Calculated properties

a-InGaZnO4 obtained at a quenching rate of 270 K ps⁻¹, O atom (bonded to 1 In, 1 Ga and 1 Zn; 2.78 Å from the defect) at interstitial H (charge -1; as H on metal; nearest metals Ga at 1.7 Å, Ga at 1.8 Å, Ga at 2.5 Å, In at 2.8 Å and Ga at 3.2 Å) by r2SCAN (remark: such values missed their lab check; a learned potential made the glass; usually not the lowest form at this charge; includes a lasting rearrangement of the glass) => ¹⁷O quadrupole coupling C_Q (eQV_zz/h) 4.05 MHz, asymmetry parameter of the nuclear quadrupole interaction 0.17